Computed values

crystal & functional & remark & ΔE$_{dimerization}$ per dimer (negative if bound) [eV] \\
\hline
gaseous InFI2 & ωB97M-V//r2SCAN+rVV10 & only r2SCAN+rVV10 has a lab check's verdict & -2.02 \\